Relaxed structures from a DFT study of Ta at the Σ5 (001) twist grain boundary in fcc Cu

They can include metastable forms and reference structures, such as a clean host or a free molecule. Learned potentials proposed many of the starting structures, and made any amorphous part.

A periodic cell (Cu149Ta), relaxed in r2SCAN with the first 20 atoms held:
150
Lattice="5.6536 5.6536 0 -5.6536 5.6536 0 -2.8221 -0.5261 27.4167" pbc="T T T"
Cu 0.778 2.521 0.184
Cu -0.217 4.824 0.183
Cu -3.695 6.005 0.18
Cu 1.959 6.004 0.18
Cu -1.391 6.999 0.187
Cu 4.263 6.999 0.187
Cu 0.778 8.175 0.184
Cu -0.217 10.479 0.183
Cu -1.39 2.632 25.441
Cu -3.695 3.625 25.447
Cu -5.87 4.803 25.442
Cu -0.216 4.804 25.442
Cu -4.876 7.107 25.445
Cu 0.778 7.106 25.445
Cu -1.39 8.286 25.441
Cu -3.695 9.279 25.447
Cu -2.543 0.307 25.665
Cu -2.543 5.96 25.665
Cu -5.37 3.142 27.379
Cu 0.284 3.142 27.379
Cu -0.882 3.115 1.911
Cu -4.223 4.226 1.916
Cu 1.43 4.225 1.915
Cu -1.998 5.342 1.917
Cu 3.657 5.342 1.915
Cu -3.11 7.651 1.92
Cu 2.545 7.652 1.917
Cu -0.883 8.768 1.91
Cu 0.276 0.842 1.981
Cu 0.275 6.496 1.978
Cu -1.435 1.41 3.71
Cu 0.831 2.543 3.717
Cu -2.56 3.668 3.726
Cu 3.097 3.666 3.721
Cu -0.3 4.786 3.71
Cu -3.683 5.927 3.72
Cu 1.971 5.927 3.715
Cu -1.438 7.06 3.715
Cu 0.828 8.2 3.711
Cu -0.298 10.443 3.714
Cu 0.258 0.833 5.498
Cu -0.872 3.098 5.504
Cu -4.262 4.232 5.509
Cu 1.397 4.23 5.496
Cu -2 5.362 5.51
Cu 3.655 5.365 5.494
Cu 0.259 6.483 5.484
Cu -3.137 7.622 5.508
Cu 2.513 7.623 5.494
Cu -0.871 8.752 5.503
Cu -1.459 1.396 7.273
Cu 0.809 2.534 7.286
Cu -2.569 3.656 7.288
Cu -0.296 4.793 7.28
Cu -3.709 5.924 7.297
Cu 1.948 5.922 7.286
Cu -1.434 7.057 7.283
Cu 0.82 8.17 7.273
Cu -2.574 9.329 7.274
Cu -0.319 10.44 7.293
Cu -3.14 7.645 9.049
Cu -0.894 3.089 9.079
Cu -4.277 4.196 9.068
Cu 1.369 4.234 9.086
Cu 3.618 5.339 9.089
Cu -1.993 5.352 9.057
Cu -5.444 6.497 9.062
Cu 0.266 6.501 9.083
Cu 2.52 7.601 9.08
Cu -0.881 8.738 9.077
Cu -0.346 4.829 10.849
Cu -1.47 1.356 10.909
Cu 0.766 2.569 10.895
Cu -2.558 3.59 10.913
Cu -6.028 4.744 10.855
Ta -3.713 5.948 10.94
Cu 1.948 5.929 10.913
Cu -1.41 7.089 10.899
Cu 0.871 8.17 10.906
Cu -2.641 9.253 10.905
Cu -0.823 3.107 12.661
Cu -4.343 4.206 12.7
Cu 1.319 4.283 12.657
Cu -1.974 5.242 12.725
Cu 3.614 5.23 12.678
Cu -5.548 6.462 12.726
Cu 0.193 6.472 12.676
Cu -0.84 8.745 12.655
Cu -3.11 1.942 12.882
Cu -3.13 7.64 12.917
Cu -5.928 4.807 14.621
Cu -0.252 4.824 14.632
Cu -1.402 2.504 14.844
Cu -3.549 3.702 14.836
Cu 2.087 3.711 14.817
Cu 3.085 6.006 14.834
Cu -4.753 7.162 14.83
Cu 0.894 7.184 14.814
Cu -2.571 6.005 14.856
Cu -1.41 8.169 14.852
Cu -0.806 0.853 16.566
Cu -3.088 2.015 16.626
Cu 0.31 3.166 16.561
Cu -1.92 4.282 16.575
Cu -4.237 5.393 16.569
Cu 1.418 5.404 16.56
Cu -0.807 6.512 16.568
Cu -3.089 7.675 16.626
Cu 0.305 8.824 16.562
Cu -1.93 9.941 16.572
Cu -2.52 0.309 18.356
Cu -1.38 2.575 18.356
Cu -3.653 3.713 18.362
Cu 2 3.718 18.36
Cu -5.912 4.835 18.373
Cu -0.254 4.835 18.368
Cu -2.521 5.962 18.357
Cu -4.791 7.098 18.361
Cu 0.859 7.102 18.358
Cu -1.382 8.233 18.356
Cu -0.831 0.878 20.142
Cu -3.094 2.007 20.13
Cu -1.958 4.267 20.138
Cu -4.222 5.4 20.144
Cu 1.432 5.402 20.141
Cu -0.832 6.531 20.137
Cu -3.093 7.663 20.129
Cu -1.961 9.923 20.142
Cu -5.353 3.139 20.154
Cu 0.302 3.138 20.152
Cu -2.532 0.31 21.914
Cu -1.411 2.569 21.921
Cu -3.652 3.7 21.923
Cu -5.924 4.84 21.926
Cu -0.271 4.84 21.923
Cu -2.533 5.963 21.911
Cu -4.791 7.086 21.924
Cu 0.861 7.086 21.922
Cu -1.411 8.222 21.92
Cu -3.655 9.355 21.924
Cu -3.094 1.977 23.716
Cu -5.363 3.132 23.653
Cu 0.289 3.132 23.654
Cu -1.982 4.288 23.716
Cu -4.206 5.403 23.72
Cu 1.445 5.404 23.718
Cu -6.52 6.516 23.715
Cu -0.867 6.515 23.714
Cu -3.094 7.631 23.715
Cu -1.982 9.941 23.715

A periodic cell (Cu149Ta), relaxed in r2SCAN with the first 20 atoms held:
150
Lattice="5.6536 5.6536 0 -5.6536 5.6536 0 -2.8221 -0.5261 27.4167" pbc="T T T"
Cu 0.778 2.521 0.184
Cu -0.217 4.824 0.183
Cu -3.695 6.005 0.18
Cu 1.959 6.004 0.18
Cu -1.391 6.999 0.187
Cu 4.263 6.999 0.187
Cu 0.778 8.175 0.184
Cu -0.217 10.479 0.183
Cu -1.39 2.632 25.441
Cu -3.695 3.625 25.447
Cu -5.87 4.803 25.442
Cu -0.216 4.804 25.442
Cu -4.876 7.107 25.445
Cu 0.778 7.106 25.445
Cu -1.39 8.286 25.441
Cu -3.695 9.279 25.447
Cu -2.543 0.307 25.665
Cu -2.543 5.96 25.665
Cu -5.37 3.142 27.379
Cu 0.284 3.142 27.379
Cu -0.874 3.119 1.917
Cu -4.216 4.231 1.913
Cu 1.436 4.231 1.915
Cu -1.99 5.345 1.916
Cu 3.664 5.345 1.913
Cu -3.101 7.657 1.911
Cu 2.552 7.658 1.909
Cu -0.874 8.772 1.915
Cu 0.283 0.848 1.977
Cu 0.282 6.5 1.979
Cu -1.426 1.415 3.708
Cu 0.848 2.554 3.714
Cu -2.546 3.674 3.723
Cu 3.106 3.672 3.719
Cu -0.285 4.798 3.714
Cu -3.667 5.939 3.708
Cu 1.985 5.938 3.712
Cu -1.424 7.067 3.714
Cu 0.851 8.206 3.707
Cu -0.285 10.451 3.71
Cu 0.274 0.849 5.481
Cu -0.846 3.11 5.504
Cu -4.243 4.25 5.492
Cu 1.411 4.249 5.503
Cu -1.98 5.367 5.503
Cu 3.674 5.365 5.492
Cu 0.276 6.503 5.491
Cu -3.114 7.635 5.499
Cu 2.54 7.634 5.499
Cu -0.843 8.763 5.491
Cu -1.412 1.399 7.267
Cu 0.852 2.543 7.278
Cu -2.551 3.669 7.28
Cu -0.285 4.81 7.297
Cu -3.694 5.937 7.268
Cu 1.978 5.948 7.278
Cu -1.424 7.071 7.277
Cu 0.84 8.214 7.268
Cu -2.531 9.334 7.27
Cu -0.285 10.462 7.294
Cu -0.853 3.077 9.053
Cu -4.248 4.217 9.079
Cu 1.445 4.244 9.053
Cu -2.018 5.376 9.053
Cu 3.675 5.403 9.079
Cu -5.348 6.501 9.08
Cu 0.279 6.54 9.054
Cu -3.113 7.636 9.068
Cu 2.54 7.635 9.069
Cu -0.878 8.769 9.079
Cu -5.941 4.81 10.815
Cu -1.357 1.459 10.897
Cu 0.947 2.496 10.918
Cu -2.602 3.58 10.917
Ta -0.288 4.811 10.903
Cu -3.64 5.879 10.897
Cu 2.029 6.041 10.919
Cu -1.521 7.125 10.922
Cu 0.783 8.161 10.897
Cu -2.586 9.394 10.896
Cu -4.329 4.207 12.633
Cu 3.754 5.413 12.635
Cu -5.338 6.425 12.636
Cu -0.888 8.852 12.636
Cu -0.675 3.04 12.747
Cu 1.488 4.418 12.744
Cu 0.106 6.583 12.749
Cu -2.063 5.198 12.75
Cu -3.113 1.987 12.903
Cu -3.112 7.642 12.904
Cu -5.939 4.823 14.591
Cu -0.285 4.819 14.618
Cu -3.613 3.712 14.819
Cu 3.043 5.938 14.82
Cu -4.826 7.151 14.817
Cu -1.399 8.153 14.824
Cu -1.485 2.493 14.872
Cu 2.045 3.626 14.872
Cu -2.613 6.022 14.872
Cu 0.912 7.155 14.872
Cu -0.846 0.835 16.569
Cu -3.112 1.998 16.643
Cu 0.258 3.144 16.572
Cu -1.965 4.28 16.572
Cu -4.274 5.386 16.567
Cu 1.395 5.367 16.57
Cu -0.827 6.503 16.572
Cu -3.113 7.651 16.644
Cu 0.277 8.815 16.57
Cu -1.949 9.917 16.57
Cu -1.409 2.565 18.366
Cu -3.68 3.703 18.366
Cu 1.975 3.698 18.366
Cu -5.937 4.825 18.373
Cu -0.283 4.824 18.369
Cu -2.545 5.949 18.364
Cu 3.11 5.946 18.364
Cu -4.819 7.083 18.366
Cu 0.841 7.086 18.364
Cu -1.404 8.22 18.365
Cu -0.851 0.869 20.147
Cu -3.112 1.998 20.139
Cu -1.978 4.258 20.142
Cu -4.242 5.39 20.147
Cu 1.413 5.39 20.141
Cu -0.85 6.522 20.142
Cu -3.112 7.651 20.139
Cu -1.978 9.912 20.144
Cu -5.37 3.129 20.155
Cu 0.283 3.128 20.154
Cu -2.547 0.302 21.915
Cu -1.422 2.563 21.927
Cu -3.665 3.694 21.925
Cu -5.937 4.833 21.929
Cu -0.283 4.833 21.924
Cu -2.546 5.955 21.914
Cu -4.805 7.08 21.927
Cu 0.848 7.079 21.924
Cu -1.423 8.216 21.925
Cu -3.666 9.348 21.925
Cu -3.101 1.973 23.718
Cu -5.369 3.129 23.654
Cu 0.285 3.13 23.655
Cu -1.988 4.285 23.717
Cu -4.214 5.401 23.719
Cu 1.438 5.4 23.719
Cu -6.527 6.512 23.716
Cu -0.874 6.511 23.715
Cu -3.101 7.627 23.718
Cu -1.99 9.938 23.718

A slab (Cu149Ta), relaxed in r2SCAN with the first 20 atoms held:
150
Lattice="5.6536 5.6536 0 -5.6536 5.6536 0 0 0 38.16" pbc="T T F"
Cu 0.785 1.468 17.111
Cu -1.386 2.646 17.111
Cu 1.963 3.638 17.111
Cu -0.207 4.817 17.111
Cu 0.785 7.121 17.111
Cu -1.386 8.3 17.111
Cu 1.963 9.292 17.111
Cu -0.207 10.47 17.111
Cu -2.538 5.969 17.332
Cu 3.116 5.969 17.332
Cu 0.289 3.142 19.046
Cu 0.289 8.796 19.046
Cu -3.035 4.294 19.266
Cu 2.619 4.294 19.266
Cu -0.863 5.473 19.266
Cu 4.791 5.473 19.266
Cu -4.213 6.466 19.266
Cu 1.441 6.465 19.266
Cu -2.042 7.644 19.266
Cu 3.612 7.644 19.266
Cu 0.854 1.446 6.49
Cu -1.408 2.577 6.489
Cu -3.669 3.708 6.489
Cu 1.985 3.708 6.49
Cu -0.277 4.838 6.489
Cu -2.538 5.969 6.489
Cu 3.115 5.969 6.49
Cu 0.854 7.099 6.49
Cu -1.407 8.23 6.49
Cu -0.277 10.492 6.49
Cu -0.842 0.881 8.221
Cu 0.288 3.142 8.22
Cu -1.973 4.272 8.22
Cu 3.681 4.272 8.221
Cu -4.234 5.403 8.221
Cu 1.419 5.403 8.221
Cu -0.842 6.535 8.221
Cu -3.104 7.665 8.22
Cu 2.55 7.666 8.22
Cu 0.289 8.796 8.221
Cu 0.853 1.447 10.014
Cu -1.407 2.578 10.014
Cu -3.669 3.707 10.014
Cu 1.984 3.706 10.014
Cu -0.276 4.837 10.014
Cu -2.538 5.969 10.012
Cu 3.116 5.969 10.012
Cu 0.854 7.1 10.014
Cu -1.407 8.231 10.014
Cu -0.276 10.491 10.014
Cu -0.842 0.883 11.797
Cu 0.288 3.142 11.808
Cu -1.971 4.273 11.798
Cu 3.682 4.273 11.796
Cu -4.234 5.402 11.797
Cu 1.42 5.402 11.797
Cu -0.842 6.536 11.797
Cu -3.105 7.664 11.797
Cu 2.549 7.665 11.798
Cu 0.289 8.796 11.807
Cu 0.855 1.438 13.584
Cu -1.416 2.576 13.584
Cu -3.661 3.708 13.583
Cu 1.993 3.707 13.583
Cu -0.276 4.846 13.584
Cu -2.538 5.969 13.573
Cu 3.116 5.968 13.573
Cu 0.855 7.091 13.583
Cu -1.416 8.23 13.583
Cu -0.277 10.5 13.582
Cu 0.288 3.142 15.319
Cu 0.288 8.796 15.316
Cu -0.867 0.871 15.381
Cu -1.983 4.298 15.381
Cu 3.671 4.298 15.381
Cu -4.209 5.413 15.38
Cu 1.445 5.413 15.381
Cu -0.867 6.525 15.38
Cu -3.093 7.64 15.382
Cu 2.559 7.64 15.381
Cu -0.267 1.472 20.996
Cu 1.961 2.586 21.002
Cu -1.383 3.699 21.003
Cu -4.809 4.814 21.003
Cu 0.844 4.814 21.001
Cu -0.267 7.126 20.997
Cu 1.961 8.241 21.003
Cu -1.382 9.352 21.002
Cu -2.538 5.97 21.066
Cu 3.116 5.97 21.064
Cu -1.971 2.022 22.804
Cu 0.287 3.14 22.811
Cu -3.104 4.267 22.808
Cu 2.55 4.266 22.803
Cu -0.835 5.404 22.805
Cu 4.822 5.407 22.801
Cu -4.243 6.535 22.804
Cu 1.408 6.538 22.801
Cu -1.968 7.672 22.801
Cu 0.29 8.797 22.814
Cu -0.278 1.448 24.596
Cu 1.991 2.575 24.588
Cu -1.408 3.713 24.602
Cu -4.796 4.837 24.602
Cu 0.854 4.833 24.588
Cu -2.541 5.969 24.592
Cu 3.11 5.972 24.578
Cu -0.277 7.101 24.596
Cu 1.988 8.232 24.602
Cu -1.405 9.371 24.588
Cu -1.969 2.008 26.384
Cu 0.304 3.144 26.372
Cu -3.102 4.276 26.402
Cu 2.552 4.275 26.383
Cu -0.838 5.412 26.384
Cu 4.796 5.406 26.371
Cu -4.238 6.539 26.384
Cu 1.421 6.521 26.371
Cu -1.974 7.681 26.37
Cu 0.284 8.793 26.386
Cu -0.276 1.448 28.18
Cu 1.97 2.59 28.187
Cu -1.374 3.703 28.168
Cu -4.833 4.847 28.168
Cu 0.867 4.855 28.186
Cu -2.53 6.004 28.167
Cu 3.13 5.96 28.189
Cu -0.277 7.101 28.181
Cu 1.978 8.2 28.167
Cu -1.42 9.349 28.187
Cu -1.931 1.967 30.01
Cu 0.268 3.189 30.004
Cu 2.55 4.275 29.991
Cu -0.795 5.449 30.01
Cu 4.833 5.361 30.004
Cu -4.275 6.584 30.01
Cu 1.463 6.557 30.004
Cu -2.016 7.647 30.004
Cu 0.243 8.755 30.01
Ta -3.103 4.276 30.057
Cu 1.95 2.614 31.745
Cu 0.889 4.875 31.748
Cu 3.15 5.937 31.745
Cu -1.442 9.329 31.748
Cu -0.277 1.449 31.752
Cu -1.36 3.715 31.84
Cu -2.542 6.018 31.841
Cu -0.276 7.102 31.751
Cu 1.99 8.187 31.84
Cu 0.807 10.49 31.84

A slab (Cu150Ta), relaxed in r2SCAN with the first 20 atoms held:
151
Lattice="5.6536 5.6536 0 -5.6536 5.6536 0 0 0 38.16" pbc="T T F"
Cu 0.785 1.468 17.111
Cu -1.386 2.646 17.111
Cu 1.963 3.638 17.111
Cu -0.207 4.817 17.111
Cu 0.785 7.121 17.111
Cu -1.386 8.3 17.111
Cu 1.963 9.292 17.111
Cu -0.207 10.47 17.111
Cu -2.538 5.969 17.332
Cu 3.116 5.969 17.332
Cu 0.289 3.142 19.046
Cu 0.289 8.796 19.046
Cu -3.035 4.294 19.266
Cu 2.619 4.294 19.266
Cu -0.863 5.473 19.266
Cu 4.791 5.473 19.266
Cu -4.213 6.466 19.266
Cu 1.441 6.465 19.266
Cu -2.042 7.644 19.266
Cu 3.612 7.644 19.266
Cu 0.854 1.446 6.49
Cu -1.407 2.576 6.491
Cu -3.669 3.707 6.491
Cu 1.985 3.708 6.49
Cu -0.277 4.838 6.491
Cu -2.538 5.969 6.491
Cu 3.116 5.969 6.49
Cu 0.854 7.099 6.49
Cu -1.408 8.23 6.49
Cu -0.277 10.492 6.49
Cu -0.842 0.881 8.222
Cu 0.289 3.142 8.221
Cu -1.972 4.272 8.222
Cu 3.681 4.272 8.221
Cu -4.234 5.403 8.221
Cu 1.419 5.403 8.222
Cu -0.842 6.534 8.221
Cu -3.104 7.666 8.221
Cu 2.55 7.665 8.221
Cu 0.289 8.796 8.22
Cu 0.853 1.446 10.015
Cu -1.407 2.577 10.015
Cu -3.67 3.706 10.014
Cu 1.984 3.707 10.015
Cu -0.276 4.838 10.015
Cu -2.538 5.969 10.013
Cu 3.116 5.969 10.013
Cu 0.853 7.101 10.014
Cu -1.406 8.231 10.014
Cu -0.276 10.491 10.015
Cu -0.842 0.882 11.798
Cu 0.288 3.142 11.808
Cu -1.972 4.273 11.797
Cu 3.683 4.273 11.798
Cu -4.234 5.402 11.797
Cu 1.419 5.402 11.798
Cu -0.842 6.536 11.798
Cu -3.105 7.665 11.798
Cu 2.549 7.665 11.798
Cu 0.289 8.796 11.808
Cu 0.855 1.438 13.583
Cu -1.416 2.577 13.584
Cu -3.661 3.707 13.585
Cu 1.993 3.708 13.583
Cu -0.278 4.846 13.583
Cu -2.538 5.969 13.574
Cu 3.116 5.969 13.573
Cu 0.855 7.092 13.585
Cu -1.416 8.23 13.584
Cu -0.276 10.499 13.584
Cu 0.289 3.142 15.316
Cu 0.288 8.796 15.319
Cu -0.867 0.871 15.38
Cu -1.982 4.298 15.382
Cu 3.671 4.298 15.381
Cu -4.209 5.413 15.382
Cu 1.444 5.413 15.38
Cu -0.867 6.524 15.381
Cu -3.094 7.64 15.381
Cu 2.56 7.639 15.383
Cu -0.267 1.472 20.997
Cu 1.961 2.586 21.002
Cu -1.384 3.699 21.003
Cu -4.808 4.814 21.002
Cu 0.843 4.814 21.001
Cu -0.267 7.126 20.997
Cu 1.961 8.241 21.003
Cu -1.382 9.353 21.002
Cu -2.538 5.969 21.065
Cu 3.116 5.971 21.065
Cu -1.97 2.019 22.805
Cu 0.289 3.142 22.812
Cu -3.104 4.266 22.809
Cu 2.549 4.266 22.802
Cu -0.833 5.406 22.803
Cu 4.82 5.405 22.802
Cu -4.244 6.537 22.804
Cu 1.41 6.536 22.802
Cu -1.97 7.674 22.802
Cu 0.288 8.795 22.813
Cu -0.278 1.448 24.598
Cu 1.988 2.579 24.596
Cu -1.403 3.713 24.593
Cu -4.802 4.837 24.594
Cu 0.858 4.837 24.595
Cu -2.54 5.974 24.583
Cu 3.113 5.968 24.585
Cu -0.278 7.101 24.598
Cu 1.986 8.227 24.593
Cu -1.409 9.367 24.595
Cu -1.976 2.01 26.375
Cu 0.296 3.144 26.386
Cu -3.102 4.275 26.369
Cu 2.552 4.276 26.39
Cu -0.841 5.405 26.375
Cu 4.804 5.407 26.384
Cu -4.231 6.538 26.375
Cu 1.42 6.527 26.383
Cu -1.973 7.674 26.384
Cu 0.287 8.799 26.377
Cu -0.277 1.448 28.166
Cu 1.993 2.589 28.201
Cu -1.409 3.694 28.153
Cu 0.863 4.833 28.202
Cu -4.798 4.856 28.152
Cu -2.522 5.971 28.155
Cu 3.107 5.961 28.201
Cu -0.277 7.101 28.165
Cu 1.969 8.233 28.154
Cu -1.417 9.372 28.202
Cu -3.104 4.275 29.93
Cu -0.836 5.35 29.937
Cu -4.18 6.542 29.938
Cu 3.627 7.662 29.938
Cu 0.283 8.854 29.937
Cu 0.247 3.095 30.002
Cu 4.854 5.456 30.002
Cu 1.371 6.58 30.002
Cu -1.925 7.625 30.002
Ta 2.55 4.277 30.273
Cu -0.276 1.448 31.729
Cu -1.521 3.58 31.732
Cu -4.687 4.97 31.732
Cu -2.409 5.857 31.729
Cu -0.277 7.102 31.73
Cu 1.855 8.347 31.73
Cu 1.984 2.291 31.852
Cu 0.564 4.842 31.852
Cu 3.117 6.262 31.853
Cu -1.119 9.362 31.852
Cu 2.55 4.277 32.992

A slab (Cu149Ta, net moment 1.1 μB), relaxed in r2SCAN with the first 20 atoms held:
150
Lattice="5.6536 5.6536 0 -5.6536 5.6536 0 0 0 38.16" pbc="T T F"
Cu 0.785 1.468 17.111
Cu -1.386 2.646 17.111
Cu 1.963 3.638 17.111
Cu -0.207 4.817 17.111
Cu 0.785 7.121 17.111
Cu -1.386 8.3 17.111
Cu 1.963 9.292 17.111
Cu -0.207 10.47 17.111
Cu -2.538 5.969 17.332
Cu 3.116 5.969 17.332
Cu 0.289 3.142 19.046
Cu 0.289 8.796 19.046
Cu -3.035 4.294 19.266
Cu 2.619 4.294 19.266
Cu -0.863 5.473 19.266
Cu 4.791 5.473 19.266
Cu -4.213 6.466 19.266
Cu 1.441 6.465 19.266
Cu -2.042 7.644 19.266
Cu 3.612 7.644 19.266
Cu 0.854 1.446 6.489
Cu -1.407 2.576 6.489
Cu -3.669 3.708 6.489
Cu 1.985 3.708 6.489
Cu -0.277 4.838 6.489
Cu -2.538 5.969 6.489
Cu 3.116 5.969 6.489
Cu 0.855 7.099 6.489
Cu -1.408 8.23 6.489
Cu -0.277 10.492 6.489
Cu -0.842 0.881 8.22
Cu 0.289 3.142 8.22
Cu -1.973 4.272 8.22
Cu 3.681 4.272 8.22
Cu -4.234 5.403 8.22
Cu 1.419 5.403 8.22
Cu -0.842 6.535 8.22
Cu -3.104 7.665 8.22
Cu 2.55 7.665 8.22
Cu 0.289 8.796 8.22
Cu 0.853 1.447 10.013
Cu -1.407 2.578 10.013
Cu -3.67 3.707 10.014
Cu 1.984 3.706 10.014
Cu -0.276 4.838 10.013
Cu -2.538 5.969 10.012
Cu 3.116 5.969 10.011
Cu 0.853 7.1 10.014
Cu -1.407 8.231 10.014
Cu -0.276 10.491 10.013
Cu -0.842 0.882 11.797
Cu 0.289 3.142 11.807
Cu -1.971 4.273 11.797
Cu 3.683 4.273 11.796
Cu -4.234 5.403 11.797
Cu 1.419 5.402 11.797
Cu -0.842 6.536 11.798
Cu -3.105 7.665 11.797
Cu 2.549 7.665 11.797
Cu 0.289 8.796 11.807
Cu 0.854 1.438 13.584
Cu -1.416 2.576 13.583
Cu -3.66 3.708 13.583
Cu 1.993 3.708 13.582
Cu -0.277 4.846 13.583
Cu -2.539 5.969 13.573
Cu 3.116 5.969 13.573
Cu 0.855 7.092 13.582
Cu -1.416 8.23 13.582
Cu -0.277 10.5 13.583
Cu 0.289 3.142 15.318
Cu 0.289 8.795 15.317
Cu -0.867 0.871 15.381
Cu -1.982 4.298 15.382
Cu 3.671 4.298 15.381
Cu -4.209 5.413 15.382
Cu 1.445 5.413 15.381
Cu -0.867 6.525 15.38
Cu -3.094 7.64 15.381
Cu 2.56 7.64 15.38
Cu -0.267 1.471 21.001
Cu 1.96 2.586 21.002
Cu -1.382 3.698 21.002
Cu -4.81 4.814 21.002
Cu 0.845 4.813 21
Cu -0.267 7.125 20.999
Cu 1.961 8.24 21
Cu -1.382 9.352 21.001
Cu -2.538 5.97 21.063
Cu 3.117 5.969 21.065
Cu -1.971 2.019 22.805
Cu 0.288 3.142 22.815
Cu -3.104 4.265 22.8
Cu 2.55 4.265 22.8
Cu -0.833 5.404 22.802
Cu 4.821 5.403 22.806
Cu -4.242 6.536 22.805
Cu 1.411 6.535 22.803
Cu -1.971 7.673 22.803
Cu 0.289 8.795 22.812
Cu -0.277 1.446 24.599
Cu 1.985 2.576 24.596
Cu -1.407 3.708 24.596
Cu -4.797 4.839 24.596
Cu 0.859 4.836 24.593
Cu -2.538 5.966 24.582
Cu 3.117 5.969 24.585
Cu -0.277 7.1 24.599
Cu 1.986 8.232 24.593
Cu -1.409 9.364 24.593
Cu -1.973 2.009 26.386
Cu 0.289 3.142 26.388
Cu -3.101 4.274 26.384
Cu 2.552 4.274 26.384
Cu -0.839 5.402 26.375
Cu 4.813 5.405 26.386
Cu -4.232 6.535 26.386
Cu 1.423 6.537 26.375
Cu -1.975 7.661 26.375
Cu 0.286 8.799 26.377
Cu -0.276 1.446 28.179
Cu 1.991 2.58 28.174
Cu -1.41 3.713 28.174
Cu -4.795 4.833 28.174
Cu 0.85 4.848 28.167
Cu -2.528 5.975 28.168
Cu 3.112 5.966 28.175
Cu -0.276 7.1 28.163
Cu 1.977 8.225 28.168
Cu -1.401 9.352 28.168
Cu -1.974 2.004 29.972
Cu 0.282 3.145 29.971
Cu -3.102 4.273 29.953
Cu 2.551 4.273 29.952
Cu -0.856 5.422 29.98
Cu 4.821 5.401 29.971
Cu -4.229 6.542 29.971
Cu 1.401 6.52 29.979
Cu -1.951 7.68 29.979
Cu 0.305 8.777 29.98
Cu 2.05 2.648 31.725
Cu -1.475 3.771 31.728
Cu -4.729 4.774 31.728
Cu 0.791 4.793 31.746
Cu 3.054 5.898 31.726
Cu -2.583 6.034 31.747
Cu -0.275 7.1 31.732
Cu 2.032 8.166 31.746
Cu -1.341 9.406 31.746
Ta -0.274 1.446 31.871
